First-principles data

PBE predicts that orthorhombic NaBF4 (biaxial ε∥ = +1%, (100) plane) has a calculated minimum direct band gap of 8.205 eV.
PET-OMat-S (machine-learned potential) gives ThPd2H2 in P6/mmm a formation energy of -0.53 eV per atom.